DFT results

compound  symmetry  system  functional  remark  result
ordered Hf1.5Zr0.5Rh  P4/mmm  using the Hf3TaRh2 cell parameters  DFT-r2SCAN  -  resistivity times mean free path, ρλ (along c) 24.89 10⁻¹⁶ Ω m²
ordered Mg0.5Zn0.5PbBr4  C2/m  under uniaxial strain of -4.5% in the [010] direction, other dimensions fixed  PET-MAD-S 1.6+D3(BJ) (machine-learned potential)  -  energy relative to the unstrained cell 10.09 meV/atom; uniaxial stress, positive in tension -2.468 GPa
Na2LiAg3C6  R32  -  r2SCAN+D3(BJ)-ATM  -  calculated band gap 2.26 eV
HfNi2Ge  P63/mmc  -  MACE-MPA-0 (machine-learned potential)  -  formation energy -0.64 eV per atom
ordered Si0.5Ge0.5O2  Pnc2  -  DFT-r2SCAN  -  highest zone-centre vibration of the computed cell 877.8 cm⁻¹; energy of mixing from GeO2 and SiO2 in the Pbcn structure 20.41 meV/atom
ordered Sn0.125Si0.875  P3m1  -  DFT-PBEsol  -  volume 21.5 Å³ per atom
Hf2ZrS2Se4  C2/m  -  rVV10  -  hole mass (harmonic mean over directions) 0.511 m_e; shear modulus (Hill average) 23.32 GPa; Young's modulus (Hill average) 57.61 GPa; Poisson's ratio (Hill average) 0.235
CoPt3O6  Cmmm  pressure: 2 GPa  AM05+U+SOC  not the ground state  magnetic moment 0.30 μB per atom
Cs3Rb3Cl2Br4  C2  -  vdW-DF2  -  formation energy -2.13 eV per atom
ordered TcAs1.5P2.5  P1  using the Mn2As3P5 cell parameters  DFT-HSE06  -  calculated band gap 0.91 eV
CdAlPSe  R3m  -  DFT-PBEsol  -  elastic constant C13 43.70 GPa; elastic constant C33 132.4 GPa; elastic constant C44 24.20 GPa; Poisson's ratio (Hill average) 0.316; longitudinal speed of sound in a polycrystal 4.916 km/s; transverse speed of sound in a polycrystal 2.548 km/s
MgLaScIn  F-43m  -  DFT-HSE06  -  density of states within about 0.2 eV of the Fermi level 0.559 states/eV per atom; mean Fermi velocity 3.573 10⁵ m/s; shear modulus (Hill average) 31.01 GPa; Young's modulus (Hill average) 77.92 GPa; elastic constant C11 70.04 GPa; elastic constant C12 45.01 GPa
KN3 (potassium azide)  R-3m  -  DFT-PBEsol  -  elastic constant C13 15.88 GPa; elastic constant C33 50.05 GPa; elastic constant C44 2.98 GPa; Poisson's ratio (Hill average) 0.377; longitudinal speed of sound in a polycrystal 3.804 km/s; transverse speed of sound in a polycrystal 1.693 km/s
WInO4  Cmmm  -  DFT-r2SCAN  -  lattice constant a 6.769 Å; lattice constant b 6.997 Å; lattice constant c 3.050 Å; density 8.337 g/cm³; mean distance to the nearest neighbour 1.979 Å; shortest distance from In to its first shell of neighbours 2.134 Å
Lu2TiNbGe2  P-4m2  -  HISS  -  density of states within about 0.2 eV of the Fermi level 0.426 states/eV per atom
TiRh2Pd  P4/mmm  -  DFT-HSE06  -  volume 14.0 Å³ per atom